Simulation summary

formula & space group & functional & formation energy [eV per atom] \\
\hline
Na2CuPO4 & Pc, no. 7 & r2SCAN & -1.98 \\
CdFe2F6 & C2/m & PBE & -2.00 \\
KFe4AsTe3 & Amm2 & r2SCAN+rVV10 & -0.27 \\
Rb2LiAlF6 & P-3m1 & r2SCAN0 & -3.54 \\
Li2CoF4 & P1, no. 1 & r2SCAN & -2.73 \\
Li3NbS4 & Pmn2_1, no. 31 & r2SCAN & -1.28 \\
La2MnGaO6 & C2/m, no. 12 & r2SCAN & -2.96 \\
S3O4F6 & Cm, no. 8 & r2SCAN+D4 & -1.46 \\